Simulation summary

formula, space group, system, method, "ΔE_ads of H* (MLFF energy, MLFF-optimised geometry) [eV]", MLIP adsorption energy of CO (MLIP-relaxed structure) [eV], adsorption energy difference E_ads(H) − E_ads(CO) from MLIP relaxations [eV]
PtIn2, Fm-3m, (111) surface, "PET-MAD, on a structure that it relaxed and DFT didn't", -0.14, -0.71, 0.57